{"formula": "La2MnVO6", "sg": "#14", "xc": "HSE06", "clamped-ion dielectric permittivity ε(∞)": 5.38, "refraction index": 2.32, "birefringence": 0.074, "R (below Eg)": 0.158, "electronic contribution to the polarizability [Å³ per formula unit]": 17.7}
{"formula": "FePO4", "sg": "Cmcm", "expt.": "FePO4 (heterosite, Pnma): refractive index 1.86 (at 589 nm, least principal value, natural mineral, may contain Mn)", "xc": "PBEsol+U", "clamped-ion dielectric permittivity ε(∞)": 4.75, "ionic part of the relative permittivity": 9.95, "refraction index": 2.18, "birefringence": 0.215, "R (below Eg)": 0.138, "electronic contribution to the polarizability [Å³ per formula unit]": 8.65}